- GeMgS2 (space group P4/mmm, no. 123): r²SCAN volume per atom 19 Å³ per atom
- CrO8RbTe2 (space group P-3, no. 147): r²SCAN volume per atom 17 Å³ per atom
- Ag4Al3Cu (space group P2/m, no. 10): HSE03 volume per atom 16 Å³ per atom
- In2Pd4Zr3 (space group P-3m1, no. 164), under 9 GPa pressure: MACE-MPA-0 (machine-learned potential) volume per atom 18 Å³ per atom
- CuO2Tl (space group P6_3/mmc, no. 194), biaxial ε∥ = +1.5%, (0001) plane: PBEsol volume per atom 16 Å³ per atom
- ordered V2In0.5Al0.5C (space group P-6m2, no. 187), under 9 GPa pressure: PBEsol volume per atom 12 Å³ per atom
- HfNb2P (space group Cmcm, no. 63), under 15 GPa pressure: MACE-MPA-0 (machine-learned potential) volume per atom 16 Å³ per atom
- CoHf6Se2 (space group P-62m, no. 189), uniaxial strain ε = +2.4% along [1-100]: r2SCAN+rVV10 volume per atom 19 Å³ per atom
- Mo2V3 (space group R-3m, no. 166), uniaxial strain ε = -3% along [11-20]: PET-OMat-S (machine-learned potential) volume per atom 14 Å³ per atom
- Co2ReSi (space group Fm-3m, no. 225): LDA (remark: doubtful) volume per atom 11 Å³ per atom
- ordered Sn0.25Ge0.75Se (space group R-3m, no. 166): PBEsol volume per atom 23 Å³ per atom
- MgO3Zn2 (space group P3m1, no. 156): rigid-ion Morse (force field) volume per atom 12 Å³ per atom